Computed values

- diamond-cubic Ge (Fd-3m), Cd on Ge's site, at the measured lattice, charge 0, spin 1, about C3v symmetry, nucleus: Ge with 4 Ge at 2.45 to 2.46 Å, 3.94 Å from the atom with the most spin, mean of 6 alike: r2SCAN on HSE06 geometries (remark: probably depends on the cell's size; sensitive to the k-mesh; the isotropic part lacks core polarization) ⁷³Ge isotropic HF parameter a -1.97 MHz, uniaxial part (A∥ − A_iso)/2 of the Ge-73 hyperfine tensor -1.01 MHz
- rutile GeO2 (P42/mnm), Hg on Ge's site, charge -1, spin 1/2, about D2h symmetry, nucleus: Ge with 6 O at 1.86 to 1.91 Å, 5.77 Å from the atom with the most spin, mean of 2 alike: DD-PBE0 on HSE06 geometries (remark: the isotropic part lacks core polarization) ⁷³Ge isotropic HF parameter a 0.83 MHz, uniaxial part (A∥ − A_iso)/2 of the Ge-73 hyperfine tensor -0.03 MHz